DFT results

Compound & Space group & System & Method & Remark & Result \\
\hline
Mn$_{2}$YGeSi & I4mm & - & PBEsol & - & density of states within about 0.2 eV of the Fermi level 0.566 states/eV per atom; spin polarisation near the Fermi level -17.06 %; largest spin moment on one atom 1.859 μB \\
AlCaSi & I4$_{1}$md & (100)-oriented surface, slab thickness = 6.3 Å & PBEsol & - & density of states within about 0.2 eV of the Fermi level 0.702 states/eV per atom \\
CuPbF6 & R-3 & - & LDA & - & density of states within about 0.2 eV of the Fermi level 0.358 states/eV per atom; spin polarisation near the Fermi level -98.79 %; largest spin moment on one atom 0.787 μB \\
Sn$_{4}$AgAuNi$_{2}$ & C2/m & (010)-oriented surface, slab thickness = 6.1 Å & PBEsol & - & density of states within about 0.2 eV of the Fermi level 0.560 states/eV per atom \\
IrRuMnGe & F-43m & (110)-oriented surface, slab thickness = 8.5 Å & r2SCAN+rVV10 & - & density of states within about 0.2 eV of the Fermi level 0.623 states/eV per atom; spin polarisation near the Fermi level 34.82 %; largest spin moment on one atom 4.073 μB \\
Ni$_{3}$Rh$_{2}$ & Immm & (001)-oriented surface, slab thickness = 12.8 Å & r2SCAN+rVV10 & - & density of states within about 0.2 eV of the Fermi level 0.904 states/eV per atom; spin polarisation near the Fermi level -58.24 %; largest spin moment on one atom 1.142 μB \\
Al$_{2}$CuAg$_{3}$ & - & (110) thin film, ca. 9 Å thick, in the ordered crystal's own setting, outermost Ag sites occupied by Ir & r2SCAN & doubtful & density of states within about 0.2 eV of the Fermi level 0.462 states/eV per atom \\
Pt2Cu3Al2 & R3m & (11-20) surface, 6.9 Å film & HSE06 & - & density of states within about 0.2 eV of the Fermi level 0.355 states/eV per atom \\
Au$_{2}$K$_{2}$Cs & Cmc2$_{1}$ & (100)-oriented surface, slab thickness = 7.7 Å & PBEsol & - & density of states within about 0.2 eV of the Fermi level 0.544 states/eV per atom \\
Ga$_{2}$PdSc$_{3}$ & - & (101) thin film, roughly 9 Å in thickness, a {310} face of the cubic parent, outermost gallium substituted with aluminum & vdW-DF-cx & - & density of states within about 0.2 eV of the Fermi level 0.835 states/eV per atom \\
TiRh3 & P63/mmc & (10-10) surface, 9.4 Å film & rev-vdW-DF2 & - & density of states within about 0.2 eV of the Fermi level 0.928 states/eV per atom \\
Al$_{3}$PdY$_{3}$Si$_{2}$ & - & (10-10) thin film, thickness ≈ 12 Å, indices referred to the ordered cell & vdW-DF3-opt2 & - & density of states within about 0.2 eV of the Fermi level 0.316 states/eV per atom \\
In$_{3}$Pt$_{2}$Ca$_{3}$ & P-62m & (10-10)-oriented surface, slab thickness = 19.1 Å & PBEsol & doubtful & density of states within about 0.2 eV of the Fermi level 0.572 states/eV per atom \\
Pt$_{3}$RhV$_{2}$ & Pmm2 & (110)-oriented surface, slab thickness = 8.7 Å & PBEsol & - & density of states within about 0.2 eV of the Fermi level 1.109 states/eV per atom \\
Ru$_{5}$Nb$_{2}$Ti$_{3}$ & P2/m & (110)-oriented surface, slab thickness = 11.2 Å & HISS & - & density of states within about 0.2 eV of the Fermi level 0.393 states/eV per atom \\
RhMo$_{2}$V$_{3}$ & P4/mmm & (110)-oriented surface, slab thickness = 4.3 Å & r2SCAN+SOC & - & density of states within about 0.2 eV of the Fermi level 1.241 states/eV per atom \\
YPd2Zn4 & P42/mnm & (100) surface, 11.0 Å film & LDA & - & density of states within about 0.2 eV of the Fermi level 0.483 states/eV per atom \\
Ag$_{6}$LaBa$_{2}$ & P6/mmm & (10-10)-oriented surface, slab thickness = 7.2 Å & r2SCAN+SOC & doubtful & density of states within about 0.2 eV of the Fermi level 0.661 states/eV per atom \\
NiCo$_{2}$Mo & I-4m2 & - & PBEsol & - & density of states within about 0.2 eV of the Fermi level 1.162 states/eV per atom; mean Fermi velocity 2.021 10⁵ m/s; spin polarisation near the Fermi level -40.43 %; shear modulus (Hill average) 127.3 GPa; Young's modulus (Hill average) 330.0 GPa; elastic constant C11 379.0 GPa \\
CaHfIr & P4/nmm & (100) surface, 11.2 Å film & r2SCAN & - & density of states within about 0.2 eV of the Fermi level 0.965 states/eV per atom \\
GaAgSr$_{2}$ & P4/mmm & (110)-oriented surface, slab thickness = 10.8 Å & HSE06 & doubtful & density of states within about 0.2 eV of the Fermi level 0.503 states/eV per atom \\
Cu$_{2}$Pd$_{6}$Ge & P-62m & (10-10)-oriented surface, slab thickness = 6.3 Å & PBEsol & - & density of states within about 0.2 eV of the Fermi level 0.620 states/eV per atom \\
BiMg$_{5}$ & P-62m & - & r2SCAN & doubtful & density of states within about 0.2 eV of the Fermi level 0.479 states/eV per atom \\
MnW$_{3}$V$_{4}$ & P4/mmm & - & LDA & - & density of states within about 0.2 eV of the Fermi level 0.588 states/eV per atom \\